r2SCAN meta-GGA predicts that tetragonal SrCa$_2$LaRu in #123 has a magnetic moment of 0.1 Bohr magnetons per atom.